Simulation summary

monoclinic ClKO$_3$ / r²SCAN+rVV10 / magnetic moment per atom: 0.00 Bohr magnetons per atom
Cr$_2$S$_3$ (R$\bar{3}$c, no. 167) / r²SCAN+rVV10 / cell volume per atom: 16.9 Å³/atom
Ir$_4$Mo$_3$Sn$_8$ (P$\bar{3}$m1, no. 164) / r²SCAN / enthalpy of formation: -0.10 eV per atom
Al$_4$C$_5$Y$_3$ (P6$_3$/mmc, no. 194) / r²SCAN / site magnetic moment (max.): 0.17 μB / magnetization: 0.05 T / magnitude of the spin polarisation of the Fermi-level density of states: 12 %
BeNaP (P6$_3$/mmc, no. 194) / a calculation of effective masses (r²SCAN on HSE06's structure, without spin-orbit coupling) / average effective mass of holes: 0.58 m0 / electron density-of-states effective mass: 2.50 m0 / m*$_e$ along the lightest axis: 0.53 m0 / electron effective mass in the heaviest direction: 0.89 m0 / energy of the next band above the CBM at the same k-point, relative to the CBM: 0.93 eV / hole DOS mass: 1.68 m0
ordered Mg$_{0.4}$Zn$_{0.6}$Pt (Pmmm, no. 47) / r²SCAN / theoretical density: 13.85 g cm⁻³ / signed distance to the hull of all other phases (positive above): 15 meV atom⁻¹ / E$_{coh}$: 4.37 eV per atom / total DOS at the Fermi energy: 0.21 per eV per atom
CMgN$_2$Ti$_2$ (P$\bar{3}$m1, no. 164) / r²SCAN, at 300 K with vibrations / V(300 K) from r2SCAN with phonon contributions: 10.05 Å³/atom
CoErSi$_2$ (I4$_1$/amd, no. 141) / r²SCAN+rVV10 (remark: 4f moments left out) / magnetic moment per atom: 0.00 Bohr magnetons per atom
BF$_3$Lu$_2$O$_3$ (R32, no. 155) / HSE06, of the electrons alone, at long wavelengths / real part of the refractive index: 1.607 / optical birefringence: 0.029
La$_2$LiO$_6$Sb (C2/m, no. 12) / r²SCAN / theoretical density: 6.57 g cm⁻³ / E$_{coh}$: 5.76 eV per atom
ClTl (Cmcm, no. 63) / rev-vdW-DF2 / enthalpy of formation: -1.11 eV per atom; vs observed: ClTl (Pm-3m): formation enthalpy = -48.6 kcal/mol (298 K)
CFY$_2$ (R$\bar{3}$m, no. 166) / r²SCAN / enthalpy of formation: -1.84 eV per atom